Simulation summary

Calculations on WH2Cp adsorbed on W(110) with rev-vdW-DF2 yield a shortest bond from adsorbate W to surface W of 2.61 Å, a shortest bond from adsorbate H to surface W of 1.89 Å, a longest W-C bond length within the adsorbate of 2.37 Å, a longest C-C bond length within the adsorbate of 1.43 Å and a longest W-H bond length within the adsorbate of 1.81 Å.